Computed values

r2SCAN run on Pu3Zn22 (I41/amd, no. 141) finished: magnetic moment = 0.00 Bohr magnetons per atom
r2SCAN run on MoNi5Rh6 (Cmmm, no. 65) finished: magnetic moment = 0.54 Bohr magnetons per atom
r2SCAN run on Ti2PdCuGa2 (P-6m2) finished: magnetic moment = 0.29 Bohr magnetons per atom
r2SCAN run on CuSSc3 (Cmcm, no. 63) finished: magnetic moment = 0.00 Bohr magnetons per atom
r2SCAN run on CeCu4Hg (F-43m, no. 216) finished: magnetic moment = 0.00 Bohr magnetons per atom
r2SCAN+U+rVV10 run on AgBr6CrNa (P312, no. 149) finished: magnetic moment = 0.22 Bohr magnetons per atom
r2SCAN+rVV10 run on I2LaO2U (P4mm, no. 99) finished: magnetic moment = 0.00 Bohr magnetons per atom
r2SCAN run on AmBiCl2O2 (P4mm, no. 99) finished: magnetic moment = 1.00 Bohr magnetons per atom
r2SCAN run on Ag2Cr3S8Ta (P2221, no. 17) finished: magnetic moment = 0.64 Bohr magnetons per atom
r2SCAN run on CuF3Fr (I4/mcm, no. 140) finished: magnetic moment = 0.00 Bohr magnetons per atom
r2SCAN+rVV10 run on CsNaPaS3 (P21/m, no. 11) finished: magnetic moment = 0.17 Bohr magnetons per atom
r2SCAN+rVV10 run on CsLiPaTe3 (P21/m, no. 11) finished: magnetic moment = 0.00 Bohr magnetons per atom
r2SCAN+U+rVV10 run on Br6Cs2RbV (Fm-3m, no. 225) finished: magnetic moment = 0.20 Bohr magnetons per atom
r2SCAN run on CuF6Hf (Fm-3m, no. 225) finished: magnetic moment = 0.12 Bohr magnetons per atom
r2SCAN run on Na3Pu2S6Ti (C2/m, no. 12) finished: magnetic moment = 0.92 Bohr magnetons per atom
r2SCAN run on Mn3Nb2Pd (Ama2, no. 40) finished: magnetic moment = 0.00 Bohr magnetons per atom
r2SCAN run on CoMg2Sn2 (P21/m, no. 11) finished: magnetic moment = 0.00 Bohr magnetons per atom
r2SCAN run on InTi8 (I4/mmm, no. 139) finished: magnetic moment = 0.00 Bohr magnetons per atom
r2SCAN+rVV10 run on Ba3InZn (Cmcm, no. 63) finished: magnetic moment = 0.00 Bohr magnetons per atom
r2SCAN+U run on MgNi2O4 (P-1) finished: magnetic moment = 0.00 Bohr magnetons per atom
r2SCAN run on Ir3Ni2Sr (P6/mmm, no. 191) finished: magnetic moment = 0.00 Bohr magnetons per atom
r2SCAN run on IrLa2O7Rb2 (R-3c, no. 167) finished: magnetic moment = 0.00 Bohr magnetons per atom
r2SCAN+rVV10 run on Ba2Te6Tl3U (C2/m, no. 12) finished: magnetic moment = 0.00 Bohr magnetons per atom
r2SCAN+U run on K3SrPu2O9 (Cm) finished: magnetic moment = 0.07 Bohr magnetons per atom